Computed values

Task: estimate the r2SCAN+rVV10 result for an O atom (in C5H7CuO2; bonded to C and Cu; one of 2 alike) of the adsorbed product of the step Si-H* + Cu(acac)2 → Si-Cu(acac)* + Hacac on silicon (100) surface in the 2×1 reconstruction with one hydrogen atom bonded to each dimer atom (coverage = 0.85/nm2) (remark: the product may have lower forms).
Answer: d(O–C) 1.27 Å, d(O–Cu) 1.93 Å and z − z(top heavy atom of the adsorbate-free surface) 2.0 Å

Task: estimate the r2SCAN+rVV10 result for an O atom (bonded to C, and to Hf of the surface; accepting an H bond from O) of intact adsorbed hexafluoroacetylacetone (enol) on HfO₂(001) (monoclinic, hydroxylated, bridging OH at 7.6 nm⁻²) (coverage = 0.95/nm2) (remark: at best metastable, as a reacted form is lower).
Answer: d(O–C) 1.31 Å, adsorbate–surface O–Hf bond length 2.18 Å, acceptor···H separation in the H bond accepted from O–H 2.14 Å and z − z(top heavy atom of the adsorbate-free surface) 1.0 Å

Task: estimate the r2SCAN+rVV10 result for an O atom (in CO; bonded to C; one of 2 alike) of the adsorbed product of the step Co(C5H5)(CO)* → Co(C5H5)* + CO* (earlier: CoCp(CO)2 dissociates at its bond to CO) on clean Co(0001) surface (coverage = 1.19/nm2) (remark: the product may have lower forms).
Answer: d(O–C) 1.15 Å and z − z(top heavy atom of the adsorbate-free surface) 3.0 Å

Task: estimate the r2SCAN+rVV10 result for an O atom (bonded to C, and to Si of the surface) of intact adsorbed Cr(CO)6 on bare NiSi (010) substrate (Pnma axes, b < a, c) (coverage = 0.89/nm2) (remark: the thin slab distorts; the surface is metastable, as it has a lower form; at best metastable, as a reacted form is lower).
Answer: d(O–C) 1.37 Å, adsorbate–surface O–Si bond length 1.68 Å and z − z(top heavy atom of the adsorbate-free surface) 1.4 Å